Simulation summary

compound; space group; case; theory; remark; result; measured
ZnTe; F-43m; +2.4% shear strain between [110] and [001]; PBEsol; -; electron effective mass 0.08 m_0; unstrained ZnTe (F-43m): electron mass 0.124 m_e
carbon dioxide; Pbcn, No. 60; at p = 1.5 GPa; GW (G₀W₀@HSE06); -; theoretical minimum direct band gap 10.90 eV; -
Ga3Al2As5; I-4m2; -1.5% uniaxial strain along [100]; GFN1-xTB (tight binding); -; volume per atom 22.9 Å³/atom; -
hexachlorobenzene (perchlorobenzene); -; -; r²SCAN+D3(BJ)-ATM; -; electron effective mass 0.80 m_0; -
VW3O8; Immm; -3.6% uniaxial strain along [001]; PBEsol; -; volume per atom 10.6 Å³/atom; -
MoPt7; P-6m2, No. 187; -; MS-B86bl; -; N(E) within ~0.2 eV of EF 1.222 states/eV per atom; -
GeZrO3; Pm-3m, No. 221; -; HSE06+BSE; -; median optical excitation energy 4.717 eV; -
MnCo3Fe2Ni2; P-4m2, No. 115; -; r2SCAN; "not the ground state; doubtful"; orbital moment of the most magnetic element 0.054 μB; -
MgTiO3; P4mm; on the lattice of MgHfO3; r2SCAN; doubtful; hole effective mass mh* harmonically averaged over directions 1.749 m_0; -
TaV2S3Se3; Cm, No. 8; -; rev-vdW-DF2; -; net spin moment 0.24 μB/atom; -
La4TaAs2Te; P2/m, No. 10; -; HSE06; doubtful: the run may have ended in a false, metastable or unconverged electronic or spin state; E_f -0.81 eV/atom; -
Ga2Al2NP3; P3m1, No. 156; -; PET-OMat-S (machine-learned potential); -; lowest q = 0 optical phonon frequency ν_opt (minus sign if imaginary) 63.94 1/cm; -